Computed values

## a-InGaO (In:Ga = 3:1), H atom (of a hydroxyl; nearest O at 0.973 and 2.40 Å; its O has In at 2.16 Å (which has 6 O), In at 2.24 Å (4 O)) at interstitial H (charge -1; as a hydroxyl; nearest metals In at 2.5 Å, Ga at 2.7 Å, In at 2.8 Å, In at 2.8 Å and In at 3.1 Å)
HSE06 on r2SCAN geometries results
remark: such values missed their lab check, which had only other elements; a learned potential made the glass; metals trap two of the electrons, and in HSE06 such forms are almost never as stable as charge +1
C_Q (e²qQ/h) of ²H: 0.280 MHz
EFG tensor asymmetry: 0.03

## a-GaZnO (Ga:Zn = 1:1), H atom (neighbours Zn at 1.57 Å (which has 3 O), Zn at 1.99 Å (4 O); nearest O at 2.58 and 2.60 Å) at interstitial H (charge -1; as H on metal; nearest metals Zn at 1.6 Å, Zn at 2.0 Å, Zn at 3.2 Å, Ga at 3.2 Å and Zn at 3.5 Å)
HSE06 on r2SCAN geometries results
remark: such values missed their lab check, which had only other elements; a learned potential made the glass; usually not the lowest form at this charge
C_Q (e²qQ/h) of ²H: 0.058 MHz
EFG tensor asymmetry: 0.36

## amorphous mixed oxide of indium, gallium and zinc in the atomic proportions 3:2:1, H atom (of a hydroxyl; nearest O at 0.999 and 1.68 Å; its O has Zn at 2.08 Å (which has 4 O), In at 2.15 Å (6 O), In at 2.32 Å (6 O)) at interstitial H (charge +1; as a hydroxyl; nearest metals In at 2.5 Å, Zn at 2.5 Å, Zn at 2.8 Å, In at 2.9 Å and In at 3.0 Å)
HSE06 on r2SCAN geometries results
remark: such values missed their lab check, which had only other elements; a learned potential made the glass
C_Q (e²qQ/h) of ²H: 0.201 MHz
EFG tensor asymmetry: 0.06

## amorphous mixed oxide of indium, gallium and zinc in the atomic proportions 2:3:1, H atom (neighbours In at 1.80 Å (which has 5 O), Zn at 1.85 Å (4 O); nearest O at 2.54 and 2.57 Å) at interstitial H (charge -1; as H on metal; nearest metals In at 1.8 Å, Zn at 1.9 Å, Ga at 2.3 Å, In at 2.6 Å and In at 3.5 Å)
DFT (r2SCAN) results
remark: such values missed their lab check, which had only other elements; a learned potential made the glass; usually not the lowest form at this charge; includes a lasting rearrangement of the glass
C_Q (e²qQ/h) of ²H: 0.040 MHz
EFG tensor asymmetry: 0.70

## a-InZnO (In:Zn = 1:5), H atom (neighbours Zn at 1.61 Å (which has 3 O), Zn at 1.73 Å (3 O); nearest O at 2.54 and 2.71 Å) at an O vacancy holding one H (charge +1; as H on metal; the missing O was bonded to 1 In and 3 Zn; nearest metals Zn at 2.1 Å, Zn at 2.2 Å, Zn at 2.4 Å, In at 2.4 Å and Zn at 3.1 Å)
LAK on r2SCAN geometries results
remark: such values missed their lab check, which had only other elements; a learned potential made the glass
C_Q (e²qQ/h) of ²H: 0.063 MHz
EFG tensor asymmetry: 0.52

## amorphous mixed oxide of indium, gallium and zinc in the atomic proportions 5:1:3, H atom (of a hydroxyl; nearest O at 0.998 and 1.68 Å; its O has In at 2.18 Å (which has 5 O), In at 2.20 Å (6 O), Zn at 2.38 Å (5 O)) at interstitial H (charge +1; as a hydroxyl; nearest metals Zn at 2.4 Å, Ga at 2.4 Å, In at 2.4 Å, In at 2.5 Å and Zn at 2.6 Å)
LAK on r2SCAN geometries results
remark: such values missed their lab check, which had only other elements; a learned potential made the glass
C_Q (e²qQ/h) of ²H: 0.189 MHz
EFG tensor asymmetry: 0.07

## amorphous Ga-Zn oxide (Ga:Zn = 5:1), H atom (neighbours Ga at 1.60 Å (which has 3 O); nearest O at 2.41 and 2.46 Å) at an O vacancy holding one H (charge -1; as H on metal; the missing O was bonded to 3 Ga; nearest metals Ga at 1.5 Å, Ga at 1.5 Å, Ga at 1.8 Å, Ga at 3.3 Å and Ga at 3.5 Å)
LAK on r2SCAN geometries results
remark: such values missed their lab check, which had only other elements; a learned potential made the glass; metals trap two of the electrons
C_Q (e²qQ/h) of ²H: 0.076 MHz
EFG tensor asymmetry: 0.13

## amorphous mixed oxide of indium, gallium and zinc in the atomic proportions 2:1:3, H atom (of a hydroxyl; nearest O at 0.964 and 2.39 Å; its O has In at 2.16 Å (which has 6 O), In at 2.22 Å (5 O), Zn at 2.28 Å (5 O)) at interstitial H (charge +1; as a hydroxyl; nearest metals In at 2.7 Å, In at 2.8 Å, Zn at 2.8 Å, Zn at 2.8 Å and Ga at 3.1 Å)
HSE06 on r2SCAN geometries results
remark: such values missed their lab check, which had only other elements; a learned potential made the glass; includes a lasting rearrangement of the glass
C_Q (e²qQ/h) of ²H: 0.309 MHz
EFG tensor asymmetry: 0.03

## a-InGaO (In:Ga = 1:2), H atom (neighbours Ga at 1.53 Å (which has 3 O), Ga at 1.89 Å (4 O); nearest O at 2.31 and 2.39 Å) at interstitial H (charge -1; as H on metal; nearest metals Ga at 1.5 Å, Ga at 1.9 Å, Ga at 2.8 Å, In at 3.0 Å and Ga at 3.1 Å)
HSE06 on r2SCAN geometries results
remark: such values missed their lab check, which had only other elements; a learned potential made the glass; usually not the lowest form at this charge
C_Q (e²qQ/h) of ²H: 0.096 MHz
EFG tensor asymmetry: 0.23

## amorphous mixed oxide of indium, gallium and zinc in the atomic proportions 4:1:1, H atom (of a hydroxyl; nearest O at 1.025 and 1.43 Å; its O has In at 2.04 Å (which has 6 O), In at 2.10 Å (6 O)) at interstitial H (charge -1; as a hydroxyl; nearest metals Zn at 2.5 Å, In at 2.5 Å, In at 2.7 Å, In at 2.8 Å and In at 3.0 Å)
HSE06 on r2SCAN geometries results
remark: such values missed their lab check, which had only other elements; a learned potential made the glass; metals trap two of the electrons, and in HSE06 such forms are almost never as stable as charge +1; includes a lasting rearrangement of the glass
C_Q (e²qQ/h) of ²H: 0.139 MHz
EFG tensor asymmetry: 0.08

## amorphous In-Ga oxide (In:Ga = 1:5), H atom (neighbours Ga at 1.52 Å (which has 3 O), In at 2.30 Å (6 O); nearest O at 2.19 and 2.60 Å) at interstitial H (charge -1; as H on metal; nearest metals Ga at 1.5 Å, In at 2.3 Å, Ga at 2.3 Å, Ga at 3.5 Å and Ga at 3.5 Å)
HSE06 on r2SCAN geometries results
remark: such values missed their lab check, which had only other elements; a learned potential made the glass; usually not the lowest form at this charge; includes a lasting rearrangement of the glass
C_Q (e²qQ/h) of ²H: 0.083 MHz
EFG tensor asymmetry: 0.24

## a-InZnO (In:Zn = 1:3), H atom (neighbours Zn at 1.67 Å (which has 3 O), In at 2.00 Å (3 O); nearest O at 2.41 and 2.56 Å) at an O vacancy holding one H (charge -1; as H on metal; the missing O was bonded to 3 In and 1 Zn; nearest metals In at 1.6 Å, In at 2.0 Å, Zn at 2.3 Å, In at 2.7 Å and In at 3.6 Å)
LAK on r2SCAN geometries results
remark: such values missed their lab check, which had only other elements; a learned potential made the glass; it may ionize in a larger cell; metals trap two of the electrons, and in HSE06 such forms are almost never as stable as charge +1
C_Q (e²qQ/h) of ²H: 0.057 MHz
EFG tensor asymmetry: 0.31

## amorphous mixed oxide of indium, gallium and zinc in the atomic proportions 5:1:6, H atom (neighbours Ga at 1.82 Å (which has 3 O), In at 1.88 Å (4 O); nearest O at 2.58 and 2.60 Å) at an O vacancy holding one H (charge -1; as H on metal; the missing O was bonded to 2 In and 1 Ga; nearest metals Ga at 1.6 Å, In at 1.7 Å, In at 2.4 Å, Zn at 3.3 Å and Zn at 3.7 Å)
HSE06 on r2SCAN geometries results
remark: such values missed their lab check, which had only other elements; a learned potential made the glass; it may ionize in a larger cell; metals trap two of the electrons, and in HSE06 such forms are almost never as stable as charge +1
C_Q (e²qQ/h) of ²H: 0.055 MHz
EFG tensor asymmetry: 0.30

## amorphous In-Zn oxide (In:Zn = 2:1), H atom (neighbours In at 1.84 Å (which has 4 O), In at 1.85 Å (4 O); nearest O at 2.55 and 2.58 Å) at an O vacancy holding two H (charge 0; as two H on metals; the missing O was bonded to 3 In and 1 Zn; nearest metals In at 2.0 Å, In at 2.1 Å, In at 2.4 Å, Zn at 2.7 Å and In at 3.3 Å)
HSE06 on r2SCAN geometries results
remark: such values missed their lab check, which had only other elements; a learned potential made the glass
C_Q (e²qQ/h) of ²H: 0.073 MHz
EFG tensor asymmetry: 0.10

## a-InZnO (In:Zn = 5:1), H atom (neighbours Zn at 1.64 Å (which has 2 O), In at 1.91 Å (6 O); nearest O at 2.35 and 2.39 Å) at an O vacancy with one H 2.3 Å away (charge -1; as H on metal; the missing O was bonded to 1 In and 2 Zn; the metals nearest to the vacant site are Zn at 1.5 Å, Zn at 1.6 Å, In at 1.8 Å, In at 3.0 Å and In at 3.7 Å)
DFT (r2SCAN) results
remark: such values missed their lab check, which had only other elements; a learned potential made the glass; it may ionize in a larger cell; metals trap two of the electrons, and in HSE06 such forms are almost never as stable as charge +1
C_Q (e²qQ/h) of ²H: 0.067 MHz
EFG tensor asymmetry: 0.34

## amorphous Ga-Zn oxide (Ga:Zn = 1:2), H atom (neighbours Ga at 1.58 Å (which has 3 O); nearest O at 2.58 and 2.62 Å) at an O vacancy holding one H (charge -1; as H on metal; the missing O was bonded to 1 Ga and 3 Zn; nearest metals Zn at 1.7 Å, Ga at 1.9 Å, Zn at 1.9 Å, Zn at 2.0 Å and Zn at 3.5 Å)
LAK on r2SCAN geometries results
remark: such values missed their lab check, which had only other elements; a learned potential made the glass; it may ionize in a larger cell; metals trap two of the electrons, and in HSE06 such forms are almost never as stable as charge +1
C_Q (e²qQ/h) of ²H: 0.068 MHz
EFG tensor asymmetry: 0.05

## a-GaZnO (Ga:Zn = 1:5), H atom (neighbours Zn at 1.63 Å (which has 3 O), Zn at 1.65 Å (3 O); nearest O at 2.75 and 2.83 Å) at an O vacancy holding one H (charge -1; as H on metal; the missing O was bonded to 4 Zn; nearest metals Zn at 1.9 Å, Zn at 2.0 Å, Zn at 2.1 Å, Zn at 2.2 Å and Zn at 3.4 Å)
DFT (r2SCAN) results
remark: such values missed their lab check, which had only other elements; a learned potential made the glass; it may ionize in a larger cell; metals trap two of the electrons, and in HSE06 such forms are almost never as stable as charge +1
C_Q (e²qQ/h) of ²H: 0.081 MHz
EFG tensor asymmetry: 0.25

## a-GaZnO (Ga:Zn = 2:1), H atom (neighbours Ga at 1.60 Å (which has 3 O), Zn at 1.82 Å (4 O); nearest O at 2.62 and 2.63 Å) at an O vacancy holding two H (charge 0; as two H on metals; the missing O was bonded to 2 Ga and 1 Zn; nearest metals Ga at 1.7 Å, Ga at 1.9 Å, Zn at 2.0 Å, Zn at 3.0 Å and Ga at 3.1 Å)
LAK on r2SCAN geometries results
remark: such values missed their lab check, which had only other elements; a learned potential made the glass
C_Q (e²qQ/h) of ²H: 0.077 MHz
EFG tensor asymmetry: 0.30

## amorphous mixed oxide of indium, gallium and zinc in the atomic proportions 1:4:1, H atom (neighbours Zn at 1.72 Å (which has 4 O), Ga at 1.78 Å (4 O); nearest O at 2.57 and 2.66 Å) at an O vacancy holding two H (charge +2; as one H on metal and a hydroxyl; the missing O was bonded to 1 In, 1 Ga and 1 Zn; nearest metals Ga at 2.1 Å, Zn at 2.2 Å, In at 2.7 Å, Ga at 2.8 Å and Zn at 3.1 Å)
DFT (r2SCAN) results
remark: such values missed their lab check, which had only other elements; a learned potential made the glass
C_Q (e²qQ/h) of ²H: 0.054 MHz
EFG tensor asymmetry: 0.32

## amorphous mixed oxide of indium, gallium and zinc in the atomic proportions 3:1:1, H atom (neighbours In at 1.97 Å (which has 5 O), In at 2.05 Å (5 O); nearest O at 2.55 and 2.66 Å) at an O vacancy holding one H (charge +1; as H on metal; the missing O was bonded to 3 In; nearest metals In at 2.0 Å, In at 2.1 Å, In at 2.3 Å, Zn at 2.8 Å and Ga at 3.3 Å)
DFT (r2SCAN) results
remark: such values missed their lab check, which had only other elements; a learned potential made the glass; includes a lasting rearrangement of the glass
C_Q (e²qQ/h) of ²H: 0.048 MHz
EFG tensor asymmetry: 0.06

## amorphous mixed oxide of indium, gallium and zinc in the atomic proportions 3:1:2, H atom (of a hydroxyl; nearest O at 0.972 and 2.14 Å; its O has Zn at 1.95 Å (which has 4 O), In at 2.26 Å (5 O), In at 2.47 Å (7 O)) at interstitial H (charge -1; as a hydroxyl; nearest metals Zn at 2.6 Å, In at 2.8 Å, Ga at 2.8 Å, In at 2.8 Å and Zn at 2.9 Å)
LAK on r2SCAN geometries results
remark: such values missed their lab check, which had only other elements; a learned potential made the glass; it may ionize in a larger cell; metals trap two of the electrons, and in HSE06 such forms are almost never as stable as charge +1
C_Q (e²qQ/h) of ²H: 0.274 MHz
EFG tensor asymmetry: 0.02

## amorphous InGaZnO4 generated with a cooling rate of 3 K/ps, H atom (neighbours Ga at 1.59 Å (which has 3 O), Zn at 1.84 Å (4 O); nearest O at 2.49 and 2.59 Å) at an O vacancy with one H 3.4 Å away (charge -1; as H on metal; the missing O was bonded to 2 Ga and 2 Zn; the metals nearest to the vacant site are Zn at 1.3 Å, Zn at 1.6 Å, Ga at 2.3 Å, In at 2.8 Å and Ga at 3.2 Å)
LAK on r2SCAN geometries results
remark: such values missed their lab check, which had only other elements; a learned potential made the glass; it may ionize in a larger cell; metals trap two of the electrons, and in HSE06 such forms are almost never as stable as charge +1
C_Q (e²qQ/h) of ²H: 0.089 MHz
EFG tensor asymmetry: 0.05

## amorphous In-Ga-Zn oxide (In:Ga:Zn = 1:2:1), H atom (neighbours Zn at 1.68 Å (which has 3 O), In at 1.98 Å (5 O); nearest O at 2.80 and 2.84 Å) at an O vacancy holding one H (charge -1; as H on metal; the missing O was bonded to 2 In, 1 Ga and 1 Zn; nearest metals Zn at 1.9 Å, In at 2.3 Å, In at 2.3 Å, Ga at 2.5 Å and In at 3.4 Å)
LAK on r2SCAN geometries results
remark: such values missed their lab check, which had only other elements; a learned potential made the glass; it may ionize in a larger cell; metals trap two of the electrons, and in HSE06 such forms are almost never as stable as charge +1
C_Q (e²qQ/h) of ²H: 0.049 MHz
EFG tensor asymmetry: 0.64

## amorphous mixed oxide of indium, gallium and zinc in the atomic proportions 2:1:1, H atom (of a hydroxyl; nearest O at 0.983 and 1.87 Å; its O has Ga at 1.87 Å (which has 4 O), In at 2.17 Å (6 O)) at interstitial H (charge +1; as a hydroxyl; nearest metals Ga at 2.3 Å, In at 2.6 Å, In at 2.8 Å, Ga at 3.1 Å and In at 3.2 Å)
HSE06 on r2SCAN geometries results
remark: such values missed their lab check, which had only other elements; a learned potential made the glass; includes a lasting rearrangement of the glass
C_Q (e²qQ/h) of ²H: 0.243 MHz
EFG tensor asymmetry: 0.09

## amorphous mixed oxide of indium, gallium and zinc in the atomic proportions 1:3:6, H atom (of a hydroxyl; nearest O at 1.005 and 1.71 Å; its O has Ga at 1.92 Å (which has 4 O), Zn at 2.05 Å (4 O), Zn at 2.16 Å (4 O)) at an O vacancy holding two H (charge +2; as one H on metal and a hydroxyl; the missing O was bonded to 4 Zn; nearest metals Zn at 1.8 Å, Zn at 2.1 Å, Zn at 2.7 Å, Zn at 2.9 Å and Ga at 3.5 Å)
DFT (r2SCAN) results
remark: such values missed their lab check, which had only other elements; a learned potential made the glass
C_Q (e²qQ/h) of ²H: 0.183 MHz
EFG tensor asymmetry: 0.01

## a-InZnO (In:Zn = 1:1), H atom (neighbours In at 1.82 Å (which has 5 O), In at 2.08 Å (5 O), In at 2.25 Å (5 O); nearest O at 2.29 and 2.46 Å) at an O vacancy with one H 3.4 Å away (charge -1; as H on metal; the missing O was bonded to 3 In and 1 Zn; the metals nearest to the vacant site are Zn at 1.6 Å, In at 1.9 Å, In at 1.9 Å, In at 2.8 Å and In at 3.4 Å)
DFT (r2SCAN) results
remark: such values missed their lab check, which had only other elements; a learned potential made the glass; it may ionize in a larger cell; metals trap two of the electrons, and in HSE06 such forms are almost never as stable as charge +1
C_Q (e²qQ/h) of ²H: 0.045 MHz
EFG tensor asymmetry: 0.69

## amorphous mixed oxide of indium, gallium and zinc in the atomic proportions 1:1:2, H atom (neighbours Zn at 1.61 Å (which has 3 O); nearest O at 2.55 and 2.81 Å; H at 1.59 Å) at two interstitial H from a split H2 (charge 0; as one H on metal and a hydroxyl; the metals nearest to either H are Zn at 1.6 Å, Zn at 2.5 Å, In at 2.6 Å, In at 2.6 Å and In at 2.8 Å)
LAK on r2SCAN geometries results
remark: such values missed their lab check, which had only other elements; a learned potential made the glass
C_Q (e²qQ/h) of ²H: 0.053 MHz
EFG tensor asymmetry: 0.25

## amorphous mixed oxide of indium, gallium and zinc in the atomic proportions 10:1:1, H atom (neighbours In at 1.87 Å (which has 5 O), In at 2.20 Å (5 O); nearest O at 2.52 and 2.65 Å) at interstitial H (charge -1; as H on metal; nearest metals In at 1.9 Å, In at 2.2 Å, Ga at 2.9 Å, Zn at 2.9 Å and In at 3.1 Å)
LAK on r2SCAN geometries results
remark: such values missed their lab check, which had only other elements; a learned potential made the glass; usually not the lowest form at this charge
C_Q (e²qQ/h) of ²H: 0.031 MHz
EFG tensor asymmetry: 0.81

## a-InGaO (In:Ga = 1:1), H atom (neighbours Ga at 1.56 Å (which has 3 O), In at 2.05 Å (5 O); nearest O at 2.37 and 2.46 Å) at an O vacancy holding one H (charge +1; as H on metal; the missing O was bonded to 2 In and 2 Ga; nearest metals Ga at 1.6 Å, In at 2.2 Å, In at 2.3 Å, Ga at 2.6 Å and Ga at 3.6 Å)
LAK on r2SCAN geometries results
remark: such values missed their lab check, which had only other elements; a learned potential made the glass
C_Q (e²qQ/h) of ²H: 0.101 MHz
EFG tensor asymmetry: 0.12

## amorphous mixed oxide of indium, gallium and zinc in the atomic proportions 1:1:4, H atom (neighbours Ga at 1.61 Å (which has 3 O), Ga at 1.89 Å (4 O); nearest O at 2.35 and 2.60 Å) at an O vacancy holding one H (charge +1; as H on metal; the missing O was bonded to 2 Ga and 2 Zn; nearest metals Ga at 1.8 Å, Ga at 1.9 Å, Zn at 2.5 Å, Zn at 2.7 Å and Zn at 3.3 Å)
DFT (r2SCAN) results
remark: such values missed their lab check, which had only other elements; a learned potential made the glass; includes a lasting rearrangement of the glass
C_Q (e²qQ/h) of ²H: 0.080 MHz
EFG tensor asymmetry: 0.14

## amorphous-phase Ga2O3, H atom (neighbours Ga at 1.64 Å (which has 5 O), Ga at 2.02 Å (5 O); nearest O at 2.30 and 2.35 Å) at interstitial H (charge -1; as H on metal; nearest metals Ga at 1.6 Å, Ga at 2.0 Å, Ga at 2.7 Å, Ga at 2.9 Å and Ga at 2.9 Å)
LAK on r2SCAN geometries results
remark: such values missed their lab check, which had only other elements; a learned potential made the glass; usually not the lowest form at this charge
C_Q (e²qQ/h) of ²H: 0.051 MHz
EFG tensor asymmetry: 0.34

## amorphous In-Ga-Zn oxide (In:Ga:Zn = 1:3:2), H atom (neighbours Ga at 1.55 Å (which has 3 O); nearest O at 2.49 and 2.52 Å) at an O vacancy with one H 3.9 Å away (charge -1; as H on metal; the missing O was bonded to 2 Ga and 1 Zn; the metals nearest to the vacant site are Zn at 1.2 Å, Ga at 1.8 Å, Ga at 2.2 Å, Zn at 3.1 Å and Zn at 3.6 Å)
DFT (r2SCAN) results
remark: such values missed their lab check, which had only other elements; a learned potential made the glass; metals trap two of the electrons, and in HSE06 such forms are almost never as stable as charge +1; includes a lasting rearrangement of the glass
C_Q (e²qQ/h) of ²H: 0.076 MHz
EFG tensor asymmetry: 0.09